Compound	Theory	Remark	Hopping barrier on the upper terrace [eV]	Hopping barrier along the step's foot [eV]	Barrier for descending the step by a hop, from its upper edge [eV]	Ehrlich-Schwoebel barrier by a hop (descent saddle less terrace saddle) [eV]	Barrier for descending the step by exchange, from its upper edge [eV]	Ehrlich-Schwoebel barrier by exchange (descent saddle less terrace saddle) [eV]
one adsorbed Hf atom at an A-type step (square, {100}-like step face) on Hf(0001)	r²SCAN+rVV10	this method missed its lab check on barriers; the slab's magnetism may be an artefact	0.059	0.697	1.799	1.614	0.727	0.542
single Ni adatom at a close-packed step on vicinal Au(100)	PBEsol	the same calculation in r2SCAN+rVV10 missed its lab check on barriers	1.126	0.712	1.347	0.193	0.339	-0.815
Au monomer at an A step (square microfacet) on Zr(0001)	PBEsol	the same calculation in r2SCAN+rVV10 missed its lab check on barriers	0.161	0.400	0.549	0.589	0.227	0.268
lone Pt adatom on stepped Rh(111) at the B step (triangular microfacet)	r²SCAN+rVV10	this method missed its lab check on barriers; the slab's magnetism may be an artefact	0.218	0.802	0.528	0.356	0.361	0.189